Calculated properties

crystal & symmetry & system & theory & remark & defect formation enthalpy ΔHf [eV] \\
\hline
Bi2Mg2Ca & P-3m1, No. 164 & neutral H interstitial defect (H_i), 30 atoms per supercell, pure elements as reference & vdW-DF-cx & doubtful: it includes the strain energy of another functional's geometry & 1.1 \\
Mg3CTe & Pm-3m & neutral H interstitial, 35-atom cell, from the pure elements & PET-OMAD-S (machine-learned potential) & - & 0.0 \\
TiHf2SiO8 & Cmm2, No. 35 & neutral O-site vacancy (VO) (site 2 of 4), 24 atoms per supercell, pure elements as reference & BLYP & doubtful: it includes the strain energy of another functional's geometry & 5.8 \\
ZnCd2Se2Te & Cm, No. 8 & neutral Se-site vacancy (VSe) (next to 1 Cd and 3 Zn), 36 atoms per supercell, pure elements as reference & SevenNet-l3i5+D3(BJ) (machine-learned potential) & - & 2.9 \\